crystal, case, method, shortest Ti–Al bond length between adsorbate and surface [Å], shortest N–Al bond length between adsorbate and surface [Å], shortest Cl–Al bond length between adsorbate and surface [Å], longest Ti–N bond in the adsorbed species [Å], longest C–N bond in the adsorbed species [Å], longest Ti–Cl bond in the adsorbed species [Å]
Ti(N(CH3)2)2Cl2 adsorbed on Al-terminated Al3Ti(110) precovered with 17.1 Al per nm², supercell area of 1.4 nm², rev-vdW-DF2, 2.76, 2.08, 2.47, 2.06, 1.49, 2.47